DFT results

| Compound | Space group | System | Theory | Remark | Result |
|---|---|---|---|---|---|
| BiMgVO5 | P21/c | Li on Mg's site, in the growth that favours it most | r2SCAN with HSE06 band edges | - | ΔHf (EF = E_VBM + Eg/2) 0.59 eV |
| As–Sb–Se glass (6 at.% As, 30 at.% Sb and 64 at.% Se) | - | - | r2SCAN with HSE06's shift | - | theoretical band gap energy by the Tauc method 1.533 eV; RI at 1550 nm 3.043 |
| WOBr4 | I4, No. 79 | niobium-on-tungsten substitution, assuming phase equilibrium with the bulk decomposition products | r2SCAN+rVV10 with HSE06 band edges | further charges may be stable | ΔHf (EF = E_VBM + Eg/2) 1.04 eV |
| BaLaGa | P4/nmm | - | r2SCAN+rVV10 | - | magnitude of e²qQ/h at the La site 58.5 MHz; highest NQR transition frequency for La 12.5 MHz; gallium electric field gradient (EFG) asymmetry parameter 0.03 |
| Hf2NbIr | P4/mmm, No. 123 | 193Ir Mössbauer spectrum | r2SCAN | - | quadrupole splitting ΔEQ of Ir -3.13 mm/s; Ir-site Vzz -20.3 ×10²¹ V/m²; iridium electric field gradient (EFG) asymmetry parameter 0.00 |
| Nb5Rh6Au | Immm, No. 71 | - | r2SCAN | - | Au-site Vzz 4.51 ×10²¹ V/m²; gold electric field gradient (EFG) asymmetry parameter 0.32; magnitude of e²qQ/h at the Au site 59.6 MHz; highest NQR transition frequency for Au 30.3 MHz |
| HfTiO4 | P-1, No. 2 | titanium self-interstitial, defect formation energy minimized over growth conditions | r2SCAN with HSE06 band edges | further charges may be stable | ΔHf (EF = E_VBM + Eg/2) -1.78 eV |
| Ti6FeCo5 | Cmmm, No. 65 | - | r2SCAN with spin–orbit coupling | - | orbital moment μL of Fe for b-axis magnetisation 0.021 Bohr magnetons; local orbital moment on Fe for spin quantisation along the a axis 0.021 Bohr magnetons |
| BaCaMg2Rh | P4/mmm | - | r2SCAN | - | magnesium electric field gradient (EFG) asymmetry parameter 0.14 |
| CdSn0.5Si0.5As2 | I-42d, No. 122 | configurationally random alloy | HSE06 | - | theoretical band gap including spin-orbit coupling 0.73 eV |
| ZnInAlO4 | Cmcm, No. 63 | indium antisite on the aluminum site, defect formation energy minimized over growth conditions | r2SCAN with HSE06 band edges | - | ΔHf (EF = E_VBM + Eg/2) 0.67 eV |
| CsBaHgF6 | Imma, No. 74 | - | r2SCAN | - | Hg-site Vzz -9.49 ×10²¹ V/m²; mercury electric field gradient (EFG) asymmetry parameter 0.42; magnitude of e²qQ/h at the Hg site 88.8 MHz; highest NQR transition frequency for Hg 45.7 MHz |
| PbFI/Bi2Te2Se vdW heterojunction | - | - | r2SCAN+rVV10 with HSE06 band edges | - | conduction band step from Bi2Te2Se to PbFI 0.869 eV |
| Sr2AuSn3 | Fmmm, No. 69 | - | r2SCAN | - | Au-site Vzz 21.5 ×10²¹ V/m²; gold electric field gradient (EFG) asymmetry parameter 0.03; magnitude of e²qQ/h at the Au site 284 MHz; highest NQR transition frequency for Au 142 MHz |
| Ca2IrPtN | P4/mmm, No. 123 | - | r2SCAN | - | Ir-site Vzz -58.4 ×10²¹ V/m²; iridium electric field gradient (EFG) asymmetry parameter 0.00 |
| RbK4AuP2 | P63/mmc, No. 194 | - | r2SCAN+rVV10 | - | magnitude of e²qQ/h at the Au site 861 MHz; highest NQR transition frequency for Au 430 MHz |
| YCuSnSe2S | Cmcm, No. 63 | - | HSE06 with spin–orbit coupling | - | Seebeck coefficient α at 900 K without doping -300 uV/K |
| Ba2AuSi | Cmcm | 197Au Mössbauer spectrum | r2SCAN | - | quadrupole splitting ΔEQ of Au 0.78 mm/s; Au-site Vzz 6.65 ×10²¹ V/m²; gold electric field gradient (EFG) asymmetry parameter 0.82 |
| orthorhombic LaYO3 | Pnma | Mg on Y's site, in the growth that favours it most | r2SCAN with HSE06 band edges | - | ΔHf (EF = E_VBM + Eg/2) -0.38 eV |
| HgCdSe2 | P3m1, No. 156 | positive charge carriers (holes) | HSE06 with spin–orbit coupling | - | thermoelectric power (TEP) at 600 K with doping of 1e+18 per cubic centimetre 492 uV/K; thermoelectric power (TEP) at 600 K with doping of 1e+19 per cubic centimetre 385 uV/K; thermoelectric power (TEP) at 600 K with doping of 1e+20 per cubic centimetre 203 uV/K; thermoelectric power (TEP) at 600 K with doping of 1e+21 per cubic centimetre 77 uV/K |
| Sc4IrAg3 | R-3m, No. 166 | - | r2SCAN | - | Ir-site Vzz 8.59 ×10²¹ V/m²; iridium electric field gradient (EFG) asymmetry parameter 0.00; magnitude of e²qQ/h at the Ir site 170 MHz; highest NQR transition frequency for Ir 84.8 MHz |
| La4Si2O7Se3 | I41/amd, No. 141 | nitrogen-on-oxygen substitution, site 8e, (x, y, z) = (0, 0.25, 0.14), μ limit with the lowest defect E_form | r2SCAN with HSE06 band edges | - | ΔHf (EF = E_VBM + Eg/2) 0.38 eV |
| HgI2/GeBi2Te4 vdW heterojunction | - | - | r2SCAN+rVV10 with HSE06 band edges | - | conduction band step from GeBi2Te4 to HgI2 0.904 eV |
| Ti2SnO6 | P-31m, No. 162 | aluminum-on-titanium substitution, defect formation energy minimized over growth conditions | r2SCAN with HSE06 band edges | further charges may be stable | ΔHf (EF = E_VBM + Eg/2) 0.79 eV |
| pre-perovskite PbTiO3 | I4/m, No. 87 | oxygen monovacancy, 8h site at (0.26, 0.55, 0) | DD-RSH-CAM | - | double donor level (2+/+) below Ec 1.42 eV |
| interface of AlPSb (Sb content 43.75%) with GaAs, strained to GaAs (001) | - | - | HSE06 with spin–orbit coupling | the electron barrier from the first layer into the second missed its lab check | conduction band step from AlP0.5625Sb0.4375 to GaAs 0.092 eV; valence band step from GaAs to AlP0.5625Sb0.4375 -0.052 eV |
| Al0.5Ga0.5N/In0.25Al0.75N on GaN(0001) | - | - | HSE06 with spin–orbit coupling | this method failed a lab check: barrier for holes | valence band step from In0.25Al0.75N to Al0.5Ga0.5N -0.016 eV |
| TiVPt2 | P4/mmm, No. 123 | - | r2SCAN | - | Pt-site Vzz -7.17 ×10²¹ V/m²; platinum electric field gradient (EFG) asymmetry parameter 0.36 |
| AgCd2AlO4 | I-42m, No. 121 | silicon-on-aluminum substitution, assuming phase equilibrium with the bulk decomposition products | r2SCAN with HSE06 band edges | further charges may be stable; Its formation energy is below zero at every Fermi level, so either the crystal takes up this defect in bulk, or a competing phase that would limit it isn't listed | formation energy at the VBM for charge state 0 -0.13 eV |
| hexagonal GaS | - | positive charge carriers (holes) | HSE06 with spin–orbit coupling | - | thermoelectric power (TEP) at 300 K with doping of 1e+21 per cubic centimetre 28 uV/K |
| Co5InAl4 | P4/mmm, No. 123 | - | r2SCAN with spin–orbit coupling | - | magnetocrystalline anisotropy energy per unit volume 0.20 MJ/m³; E_MAE 0.031 meV per magnetic atom |
| CePdIn2 | Cmcm | - | r2SCAN | - | Pd-site Vzz -4.36 ×10²¹ V/m²; palladium electric field gradient (EFG) asymmetry parameter 0.88; magnitude of e²qQ/h at the Pd site 69.5 MHz; highest NQR transition frequency for Pd 18.8 MHz; In-site Vzz 7.36 ×10²¹ V/m²; indium electric field gradient (EFG) asymmetry parameter 0.21 |